With r²SCAN, we obtain for the (210) facet of Zn$_9$Ni$_2$Ba (I4$_1$/amd, No. 141) (no spin) a work function of 3.53 eV.
Calculations on the (31-2) surface of Ca2AuSi2 (C2/m) with r²SCAN yield a work function of 3.43 eV.
Calculations on the (102) facet of AlFeMn (P4/nmm, No. 129) with r²SCAN yield a work function of 4.29 eV.
Calculations on the (103) facet of Bi$_2$AgAc (P4/nmm, No. 129) with r2SCAN+rVV10 yield a work function of 3.89 eV.
With r2SCAN+rVV10, we obtain for the (100) facet of NbCoTe$_2$ (P2$_1$/c, No. 14) a work function of 4.50 eV.
Calculations on the (110) facet of B2 ruthenium aluminide with r²SCAN yield a work function of 4.77 eV.
Calculations on the (010) facet of Pb$_2$PtNa (Cmcm, No. 63) with r²SCAN yield a work function of 3.13 eV.
With r²SCAN, we obtain for the (100) facet of Ir$_5$Y$_6$ (Immm, No. 71) a work function of 3.38 eV.